DFT results

Heusler Ru2MnGa in Fm-3m
functional: r2SCAN, from the Fermi surface
average unscreened plasma frequency: 2.99 eV

WFeP in Pnma
functional: PBE, from the Fermi surface
average unscreened plasma frequency: 2.09 eV

LiMn3N in Pm-3m
functional: r2SCAN, from the Fermi surface
average unscreened plasma frequency: 2.16 eV

BaRh2B2 in I4/mmm
functional: r2SCAN, from the Fermi surface
average unscreened plasma frequency: 3.12 eV